Calculated properties

crystal  symmetry  functional  lowest zone-centre optic mode frequency (negative when imaginary) [cm-1]
AuRhO2  P63/mmc, no. 194  HSE06  48.71